Calculated properties

Task: estimate the r²SCAN result for Rh6Sn5B2 in P-62m, #189.
Answer: net magnetization 0.00 Bohr magnetons per atom

Task: estimate the rev-vdW-DF2 result for LuOI in P4/nmm.
Answer: net magnetization 0.00 Bohr magnetons per atom

Task: estimate the r2SCAN result for WS2 (dopant: Ta, doping density: 10^20.3/cm³, growth: 1100 °C at anion share 0.87).
Answer: log₁₀ of the hole density in cm⁻³ 20.30 and supersaturation expressed as a chemical potential difference -0.368 eV

Q: What does r2SCAN+rVV10 give for a C11b Ti2Pd(110) slab?
A: The workfunction is 4.18 eV.